Calculated properties

| compound | space group | method | ΔE$_{f}$ [eV atom⁻¹] |
|---|---|---|---|
| YAlCl$_{6}$ | C2, monoclinic | vdW-DF-cx | -2.07 |